## CaZr2Ni2 (space group I4/mmm)
PET-OMat-S (machine-learned potential) results
volume per atom: 20.5 Å³/atom

## Ti6PdSn2 (space group P-62m)
MACE-MPA-0 (machine-learned potential) results
formation energy per atom: -0.31 eV atom⁻¹

## MgY4Se7 (space group Cm)
r²SCAN results
n_avg (long-wavelength limit, mean over directions): 2.678

## CaAg2SiS3Se (space group P1)
PBEsol results
remark: doubtful: the gap is so narrow that the bands may be inverted
hole eff. mass (directional harmonic avg.): 0.335 m0